HfRu2VO8 in P-4m2
functional: LAK
near-Fermi-level density of states (DOS, window half-width ≈ 0.4 eV): 0.619 states/eV per atom